With RPBE on rescaled r2SCAN geometries, we obtain for (111) cleavage through a layer of substitutional As on Si sites in cobalt disilicide in Fm-3m, #225 (fluorite lattice, As sheet at 2.05 per nm² = 1 per 4 2D primitive cells, neutral cell, interplanar spacing at the cut 1.53 Å, Si termination on both cleaved faces) (remark: not checked against measurements) a relaxed ΔW_sep per As atom (bulk-to-surface E_seg, negative if embrittling) of -1.38 eV, a relative change in relaxed work of separation with respect to the pure crystal of -16.7 % and a relaxed cleavage energy (sum over both faces) of 2.19 J/m2.
Calculations on (0001) cleavage through a layer of substitutional As on Ru sites in ruthenium metal in P63/mmc, #194 (As areal density 3.95 nm⁻², i.e. 1 per 4 in-plane primitive cells, uncharged cell, interlayer spacing 2.13 Å at the cut) with r²SCAN (remark: this method missed its lab check; r2SCAN probably overstates the clean faces' magnetism) yield a relaxed ΔW_sep per As atom (bulk-to-surface E_seg, negative if embrittling) of -2.03 eV and a relative change in relaxed work of separation with respect to the pure crystal of -22.4 %.